[GGA-PBEsol] InAuCa (Pnma), partner: Al(111), face: (1 0 0): work of adhesion to Al(111) by PBEsol = 1.56 J/m²